trigonal Al2MgO6Sn (space group P-3m1), at p = 4.5 GPa by PBEsol+D3 → mean atomic volume 10.5 Å^3/atom
trigonal Se8SnTa2V (space group P3m1), -1% strain applied along the [11-20] axis by PBEsol+DMFT → largest screened d-shell local moment in the paramagnetic phase 1.241 μ_B, largest instantaneous d-electron local moment 2.143 μ_B, quasiparticle mass enhancement factor m*/m_b 1.732
orthorhombic Mn5Os (space group Amm2) by TM (remark: doubtful: it includes the strain energy of another functional's geometry) → ΔH_f 0.08 eV/atom
monoclinic KO8P3 (space group C2/m) by PBEsol → calculated bandgap 4.70 eV
orthorhombic Cu3In2Sb (space group Amm2) by SevenNet-0 (machine-learned potential) → minimum optical phonon frequency ω_min at the Γ point (imaginary modes negative) -37.91 cm^-1
tetragonal Co2CrNPd (space group P4/mmm) by MGGAC → near-Fermi-level density of states (DOS, window half-width ≈ 0.2 eV) 0.666 states/eV per atom, spin polarisation in the vicinity of the Fermi level -0.57 %, largest on-site spin moment 2.893 μ_B
tetragonal C4MoTi3 (space group I4/mmm) by TASK → calculated bandgap 0.00 eV
Mg3TeSe2 (space group Immm), +2% biaxial strain in the (010) plane by WC → calculated bandgap 0.78 eV
WCr2PtP (space group P4/mmm) by r2SCAN → near-Fermi-level density of states (DOS, window half-width ≈ 0.4 eV) 0.968 states/eV per atom, G_Hill 49.54 GPa, aggregate Young's modulus Y (VRH) 131.2 GPa, largest on-site spin moment 2.677 μ_B, Poisson's ratio (Hill) 0.325
cubic FeH6Pb2 (space group Fm-3m) by LDA → ΔH_f 0.03 eV/atom
orthorhombic AlCo2Mo2 (space group Immm) by EAM (force field) → mean atomic volume 14.4 Å^3/atom
BaSnF6 (space group Fm-3m), +0.8% biaxial strain in the (111) plane by B3LYP → calculated bandgap 8.27 eV
cubic CrIr4Mn8V3 (space group Pm-3m), cell parameters taken from Ti8V3CrIr4 by PBEsol (remark: doubtful) → magnetization M 1.09 Bohr magnetons per atom
hexagonal palladium silicide (space group P63/mmc), at p = 15 GPa by PBEsol → calculated bandgap 0.00 eV; vs measured: Pd2Si (P-62m) at ambient pressure: band gap = 0 eV (a metal, no gap)
rhombohedral HgMgSeTe (space group R3m) by PET-OMat-S (machine-learned potential) → mean atomic volume 32.4 Å^3/atom
cubic HfLiPbRh (space group F-43m) by DD-RSH-CAM → calculated lowest direct band-gap energy E_dir 2.071 eV
orthorhombic BNiTa (space group Cmcm), at p = 8 GPa by BEEF-vdW → near-Fermi-level density of states (DOS, window half-width ≈ 0.2 eV) 0.345 states/eV per atom
rhombohedral Pt3Te2 (space group R32), -1.5% equibiaxial strain in (11-20) by mBEEF → near-Fermi-level density of states (DOS, window half-width ≈ 0.2 eV) 0.309 states/eV per atom
trigonal C4HfSiV2 (space group P3m1) by MN12-SX → calculated bandgap 0.00 eV
Zr2PtS2Se4 (space group P3m1) by rVV10 → ΔH_f -1.12 eV/atom
monoclinic C2H8N6NiS2 (space group P21/c), at p = 1 GPa by rVV10 → electron effective mass m* 2.53 m_e
CoOF (space group P41212), spins up-up-down-down by PBEsol → magnetization M 0.00 Bohr magnetons per atom
tetragonal SiSn (space group I-4) by r2SCAN → bulk modulus B_0 64 GPa
tetragonal Ge3Ru4Ti (space group I4/mmm) by PET-OMat-S (machine-learned potential) (remark: without LO-TO splitting) → top zone-centre optical mode 319 cm^-1